Simulation summary

According to HSE06, CsTlSnCl5Br in Imm2 has a computed lowest direct band-gap energy E_dir of 3.653 eV.